Computed values

## orthorhombic HgF$_{3}$ [Cmmm, #65]
r2SCAN results
formation energy from the elements: -1.24 eV atom⁻¹

## W2Fe3Co [P63/mmc]
PBEsol results
formation energy from the elements: -0.07 eV atom⁻¹

## cubic RuZn$_{3}$ [Pm-3m, #221]
r2SCAN results
mass per unit volume: 9.24 g/cm3
E$_{coh}$: 2.85 eV atom⁻¹
DOS(E$_{F}$): 0.33 per eV per atom

## orthorhombic CoPd$_{2}$O$_{4}$ [Imma, #74]
r2SCAN+U results
magnetic moment per atom: 0.00 μB per atom

## tetragonal chromium difluoride [P4$_{2}$/mnm, #136]
r2SCAN+rVV10 results
largest site-resolved magnetic moment: 3.14 μ_B
spontaneous magnetization: 1.15 T
energy advantage of parallel spin alignment over the best alternative arrangement: 3 meV per magnetic atom
lab value: CrF2 (distorted rutile, P21/c): ordered moment 3.96 μB (for Cr)

## Ba3AlO4Cl [I4/mcm]
r2SCAN results
cell volume per atom: 18.9 Å³/atom

## orthorhombic GdCoSn [Pnma, #62]
PBE results
largest site-resolved magnetic moment: 6.97 μ_B
spontaneous magnetization: 0.00 T
abs((N_↑ − N_↓)/(N_↑ + N_↓)) at E$_{F}$: 0.0 %
energy advantage of parallel spin alignment over the best alternative arrangement: -2 meV per magnetic atom

## rhombohedral CaPdCl$_{6}$ [R3, #146]
r2SCAN+rVV10 results
energy cost of Cl$_{2}$ loss: 0.57 eV per molecule
first-step weight loss due to Cl$_{2}$ release: 9.9 %